First-principles data

According to LAK on r2SCAN geometries, an O atom (bonded to 1 Ga and 2 Zn; 2.89 Å from the defect) at an O vacancy holding one H (charge -1; as H on metal; the missing O was bonded to 2 In and 1 Ga; nearest metals Ga at 1.7 Å, In at 1.9 Å, Ga at 3.3 Å, Zn at 3.6 Å and In at 3.7 Å) in amorphous InGaZnO4 with a low mass density of 4.75 g cm⁻³ (remark: such values missed their lab check; a learned potential made the glass; it may ionize in a larger cell; metals trap two of the electrons, and in HSE06 such forms are almost never as stable as charge +1) has a ¹⁷O quadrupolar coupling constant C_Q of 4.71 MHz.